crystal  space group  case  method  remark  result
PdPtOCl2  #15  -  hybrid DFT (HSE06)  -  energy of formation -0.56 eV per atom
Ca2AuGa  #123  neutral point defect V_Ga, 32-atom cell, from the pure elements  DFT (r2SCAN)  doubtful  defect formation energy 0.92 eV
Sc2MnRh3(010) surface  #65  19.7 Å film  HSEsol  -  net moment 0.79 μB per atom
Sr2NiO3Cl  -  (100) film, about 8 Å thick, with V for the outermost Ni  HSE12  -  calculated band gap 2.59 eV
TaNbAgS4  -  sheet  DFT (r2SCAN)  doubtful  work function 5.92 eV
Sc3Ag2Ga4(001) surface  #12  21.8 Å film  DFT (r2SCAN)  -  mean distance to the nearest neighbour 2.673 Å; distance between the film's outermost nuclei 20.18 Å; shortest distance between two atoms 2.524 Å
Ta3WMn2  #123  -  r2SCAN+rVV10  -  volume 15.0 Å³ per atom
LiBaBi  P63/mmc  (11-20) surface, 7.5 Å film  DFT (PBEsol)  -  work function 3.32 eV
Cd4HgSeTe4  Imm2  (100) surface, 6.8 Å film  PET-MAD-S 1.6 (machine-learned potential)  -  surface energy 0.29 J/m²
Ba3CaZn2N2Sb2  #6  -  MACE-MPA-0 (machine-learned potential)  -  bulk modulus 38 GPa
Cu2TlInS4  I-4  Sn substituting for Tl, 1 in 4  PBEsol+D3(BJ)  doubtful  net spin moment of the cell 0.391 μB; largest spin moment on one atom 0.047 μB
LaCoBN  P4/nmm  -  DFT (r2SCAN)  -  lattice constant a 3.721 Å; lattice constant c 7.373 Å; density 7.245 g/cm³; mean distance to the nearest neighbour 1.909 Å; shortest distance between two atoms 1.485 Å